DFT results

## Rb2LiAsF6 in Fm-3m
HSE06 results
E_form: -2.58 eV per atom

## orthorhombic AuS2Cl in C2221, uniaxially strained by -1% along [100]
rev-vdW-DF2 results
calculated bandgap energy: 0.97 eV

## orthorhombic Al4CuIr3 in Pmmm
r²SCAN results
calculated bandgap energy: 0.00 eV

## tetragonal ZrSrN2 in I-42d
PBEsol results
orientationally averaged effective hole mass (harmonic average): 1.104 m₀